Simulation summary

Calculations on orthorhombic MoTa3O8 (Immm) (at 20 GPa) with PBEsol yield a net magnetization of 0.10 μ_B/atom.
With PBE, we obtain for orthorhombic TiZrPb2O6 (Pmm2) (biaxial ε_∥ = +1.2%, (010) plane) a volume per atom of 14.6 A^3/atom.